First-principles data

Crystal	Symmetry	System	Method	Remark	Result
sphalerite (ZnS)	-	(110) facet, 3.8-Å-thick slab	DFT-PBEsol	-	mean distance to the nearest neighbour 2.238 Å; distance between the film's outermost nuclei 2.204 Å; shortest distance between two atoms 2.238 Å
Ta2NbN3	P-62m	(10-10) surface, 13.5 Å film	DFT-PBEsol	-	mean distance to the nearest neighbour 2.047 Å; distance between the film's outermost nuclei 12.54 Å; shortest distance between two atoms 1.962 Å
TiCd(100) surface	P4/nmm	7.2-Å-thick slab	DFT-PBEsol	-	mean distance to the nearest neighbour 2.751 Å; distance between the film's outermost nuclei 5.910 Å; shortest distance between two atoms 2.604 Å
Ti2CO2	I-4m2	freestanding sheet, number of layers: 2	PBE+D3(BJ)	-	mean distance to the nearest neighbour 1.879 Å; height between the outermost atoms 10.13 Å; mean spacing of the layers 5.963 Å
2-MnP4	P-1	(010) surface, 5.4 Å film	DFT-PBEsol	doubtful	mean distance to the nearest neighbour 2.189 Å; distance between the film's outermost nuclei 3.586 Å; shortest distance between two atoms 2.171 Å
TaMn2Al(110) surface	Fm-3m	4.2-Å-thick slab	DFT-PBEsol	-	mean distance to the nearest neighbour 2.434 Å; distance between the film's outermost nuclei 2.471 Å; shortest distance between two atoms 2.401 Å
TiZrTe4	P2/m	freestanding sheet, 1L nanosheet	rev-vdW-DF2	-	mean distance to the nearest neighbour 2.811 Å; height between the outermost atoms 3.614 Å; lattice constant a 3.815 Å; lattice constant b 6.675 Å
CoAg(11-20) surface	P-6m2	9.3-Å-thick slab	DFT-PBEsol	-	mean distance to the nearest neighbour 2.448 Å; distance between the film's outermost nuclei 8.496 Å; shortest distance between two atoms 2.213 Å